First-principles data

(100) orthorhombic Pd2InSb surface [Pmma], 7.9 Å film
functional: PET-OMat-S (machine-learned potential)
surface energy per unit area: 0.45 J m-2

orthorhombic Na2SrCdSb2 [Pmc21], neutral cadmium vacancy, 24-atom cell, from the pure elements
functional: r²SCAN+rVV10
remark: doubtful: it includes the strain energy of another functional's geometry
E_form: 2.00 eV

(001) C54 TiSi2 surface [Fddd], 10.7 Å film
functional: WC
remark: doubtful: it includes the strain energy of another functional's geometry
surface energy per unit area: 2.12 J m-2

tetragonal ordered ZnTe0.5Se0.25S0.25 [P-42m]
functional: DFT (PBEsol)
electron effective mass m*: 0.10 mₑ

rhombohedral CsMgBr3 [R-3m]
functional: r2SCAN meta-GGA
density: 4.055 g/cm^3
mean nearest-neighbour distance: 2.904 Å
a-axis length: 7.667 Å
lattice parameter c: 28.74 Å
average distance from Br to its 2 nearest neighbors: 2.674 Å

orthorhombic TiNbSi4 [F222], zirconium substitutional on titanium, 1 in 6
functional: DFT (PBE)
average DOS within approximately ±0.4 eV of the Fermi level: 0.267 states/eV per atom

NbAs [I41md], (110) surface, 4.9 Å film
functional: DFT (PBEsol)
surface energy per unit area: 1.80 J m-2

Ni3Sn2Sb2 [C2/m]
functional: SevenNet-l3i5 (machine-learned potential)
enthalpy of formation: -0.20 eV atom⁻¹

tetragonal ordered Hf0.5Zr0.25Ti0.25O2 [I-4], neutral interstitial hydrogen, 24-atom cell, from the pure elements
functional: DFT-LDA
remark: doubtful: it includes the strain energy of another functional's geometry
E_form: 1.62 eV

rhombohedral Bi2S3 [R-3m], isolated sheet, 1 layer
functional: PBE+D3(BJ)
mean nearest-neighbour distance: 2.777 Å
height difference Δz between the highest and lowest atoms: 6.645 Å
a-axis length: 3.996 Å

(001) monoclinic ordered Ge0.4Si0.6 surface [C2/m], 5.4 Å film, hydrogen-capped
functional: HSE06@PBE
electron affinity: 2.75 eV

tetragonal In5AlP6 [P-4m2], neutral indium vacancy (site 3 of 3), 24-atom cell, from the pure elements
functional: PET-OMat-S+D3(BJ) (machine-learned potential)
E_form: 4.12 eV